Simulation summary

The recoil ejection of SiH from the surface of Si(100)-(2×1), with one NH2 and one H on each dimer, and every NH2 on the same side of the row (kick along the outward normal to the group SiH as a whole, which has 3 Si-Si bonds to the surface and whose Si lies 2.28 Å below the highest atom, 1.18 nm² cell at 0 K, one trajectory after a recoil of 9.659 eV) was studied in r2SCAN molecular dynamics, where its upward displacement of the SiH after 80.19 fs equals 3.51 Å, its upward displacement of the SiH after 102.65 fs equals 4.00 Å and its upward displacement of the SiH after 131.22 fs equals 4.51 Å.